Simulation summary

[r²SCAN+U] CsCoO2 (P2_12_12_1): magnetization M = 0.00 μB/atom
[r2SCAN meta-GGA] NaMnP (P4/nmm): magnetization M = 0.00 μB/atom
[r²SCAN+U] ordered Rb0.5K0.5FeF3 (I422): magnetization M = 0.00 μB/atom
[r²SCANh] wurtzite cadmium(II) sulfide: magnetization M = 0.00 μB/atom